a single Al adatom on the mixed Al/Sc-terminated (211) surface of L1_2-Al3Sc (lowest-energy termination, no surface reconstruction) was studied in r2SCAN (remark: this method missed its lab check on pure metals' adatoms; uses lower magnetic states in which it wasn't relaxed), where its Em∥, migration barrier in the [01-1] direction equals 0.76 eV, its diffusion activation energy parallel to [01-1], including the defect formation energy, for the stoichiometric crystal at 300 °C equals 0.97 eV, its Em (⊥ [01-1]) equals 1.49 eV, its effective diffusion barrier across [01-1], formation energy plus migration barrier, stoichiometric crystal at 300 °C equals 1.69 eV and its migration energy barrier Em across [01-1] with respect to the path's lowest metastable configuration equals 1.22 eV.

an adlayer of Cp on Si-terminated TaSi2(10-12) (periodic surface cell of 2.04 square nanometres) was studied in r2SCAN+rVV10//rev-vdW-DF2 (remark: not checked against measurements; the surface itself rearranges), where its average formation energy per adsorbate with respect to CH4 and H2 gases, 5.4 adsorbates/nm² equals 6.66 eV.

C migration by the vacancy mechanism in bixbyite In2O3 (Ia-3) (path: the lowest for long-range travel, on O's site, paired with a vacancy of O, charge 0) was studied in PBEsol (remark: depends on the cell's size; a rival form or path lies close; not checked against measurements), where its volume of migration, defined as +∂Em/∂p equals 1.6 Å³, its dE_m/dε for in-plane biaxial strain, (001) plane (ε > 0 in tension, min. over orientations) equals -172 meV/%, its rate of change of the diffusion barrier with equibiaxial tensile strain in the (001) plane, highest value over orientations equals 95 meV/%, its smallest signed change in migration barrier per unit tensile strain over all orientations, uniaxial stress along [110] equals -80 meV/% and its (∂Em/∂ε)_max over orientations, uniaxial stress along [110], tension positive equals 59 meV/%.

aqueous [TiO(C2H3O2)2(H2O)2] (pentagonal bipyramidal, singlet, ligand bound by 4 carboxyl O; ligand, in any protonation state: acetate) was studied in ωB97M-V/SMD//B3LYP-D4 with 12 explicit outer waters, where its total outer-water charge (IAO) equals 0.02 e.

A C atom (bonded to 3 H and C) of intact adsorbed BuSH on clean (0001) surface of ruthenium (coverage 0.99 × 10¹⁴ cm⁻²) was studied in RPBE ΔSCF on r2SCAN+rVV10 geometries (remark: its lab check passed, but had no case like this; at best metastable, as a reacted form is lower; the hole is probably overscreened in this small cell), where its C 1s core-level binding energy relative to EF (calibrated against one experimental peak) equals 284.82 eV.

gaseous SbOBr2 (name: dibromooxoantimony) was studied in ωB97X-D3(BJ), where its ω_harm (mode 1 of 6, numbered by increasing wavenumber) equals 88 cm⁻¹, its ω_harm (mode 2 of 6, numbered by increasing wavenumber) equals 127 cm⁻¹, its ω_harm (mode 3 of 6, numbered by increasing wavenumber) equals 139 cm⁻¹, its ω_harm (mode 4 of 6, numbered by increasing wavenumber) equals 272 cm⁻¹, its ω_harm (mode 5 of 6, numbered by increasing wavenumber) equals 275 cm⁻¹ and its ω_harm (mode 6 of 6, numbered by increasing wavenumber) equals 578 cm⁻¹.

Within r2SCAN+rVV10, AlCl3 adsorbed on bare ZrN(100) (coverage 0.73 per nm², intact) (remark: this method missed its lab check; counts from the monomer, though the vapour can be largely dimers) is found to have an adsorption energy E_ads (negative = exothermic) of -3.65 eV.

Within r2SCAN+rVV10, the reaction Si-H* + HfCpCl3 → Si-HfCl3* + CpH (HfCpCl3 = trichloro(cyclopentadienyl)hafnium) on Si(100)-2×1:H, with a single H on every dimer atom (1.18 nm² periodic slab model) (remark: not checked against measurements) is found to have an adsorbed-product state energy with respect to the isolated reactants of 1.09 eV, an E(separated products) − E(separated reactants) of 1.54 eV and an E_des of the gaseous product of 0.45 eV.

Within r2SCAN on HSE06 geometries, a missing B atom (V(B)) in h-BN (P6_3/mmc) (at the measured lattice, charge -1, spin 1, about D3h symmetry, nucleus: B with 3 N at 1.44 to 1.45 Å, 3.77 Å from the atom with the most spin, mean of 6 alike) is found to have a boron-11 quadrupole coupling constant (QCC) of 3.72 MHz and a N↑ − N↓ in the atom's Voronoi cell of 0.004 electrons.

Within ωB97X-D3(BJ), gaseous V(NH2)3⁺ (doublet, cation of: triamidovanadium) is found to have a shortest center-to-ligand V-N distance of 1.783 Å, a largest V–N separation between centre and ligand of 1.791 Å, a minimum N-V-N angle of 110 degrees and a maximum bond angle θ(N-V-N) of 117 degrees.

the reaction CHNH2* → CNH2* + H* on Co(0001) was studied in RPBE//rev-vdW-DF2 (remark: not checked against measurements), where its reaction energy for separately adsorbed reactants and products equals -0.69 eV.

A surface Al atom (bonded to 6 Ni and 3 Al, and to Cl of the adsorbate; 0.2 Å above the adsorbate-free surface's top heavy atom) beside reacted GaCl3 (split into Cl2Ga (on Al and Ni) and Cl (on Al and Ni)) on clean (110) surface of NiAl (coverage 1.08 × 10¹⁴ cm⁻²) was studied in RPBE ΔSCF on r2SCAN+rVV10 geometries (remark: its lab check passed, but had no case like this; other products may be lower), where its EB(Al 2p3/2) − EB(substrate Al 2p3/2) equals 0.49 eV.

Within r2SCAN+rVV10, isolated Hf atom on a suspended pristine 1H-MoS2 monolayer (at its final position after adsorption) is found to have a Hf Bader charge of 1.22 e, a site-projected moment of Hf (Hirshfeld scheme) of 1.80 μ_B, a net spin moment of 4 μ_B, a nearest-neighbor Hf–S distance of 2.41 Å and a nearest-neighbor Hf–Mo distance of 3.18 Å.

Within LAK on r2SCAN geometries, an O atom (bonded to 3 In and 1 Zn at 2.09 to 2.22 Å) in In-Zn-O in the amorphous phase (In:Zn at. ratio 1:1) (defect-free, melt-quenched sample 4) (remark: such values missed their lab check; a learned potential made the glass) is found to have a ¹⁷O QCC (C_Q) of -1.93 MHz.

In in place of one Ir atom 3.5 Å below the Si-terminated IrSi(011) surface (axes b < a < c) was studied in BEEF-vdW on rescaled rev-vdW-DF2 geometries (remark: the same calculation in rev-vdW-DF2 missed its lab check on pure metals; a whole plane shifted sideways, so it may depend on the slab's size), where its substitution energy of In for Ir (In referenced to gas-phase InH3 minus 3/2 H2, Ir to solid Ir) equals -0.02 eV.

the aqueous conversion of [SrCl(H2O)7]⁺ (square antiprismatic, singlet) to [SrCl(H2O)6]⁺ (pentagonal bipyramidal, singlet) (balanced by liquid water) was studied in ωB97M-V/SMD//B3LYP-D4 with no outer waters (remark: not checked against measurements), where its standard Gibbs energy difference (products − reactants) at 25 °C equals -0.4 kJ/mol.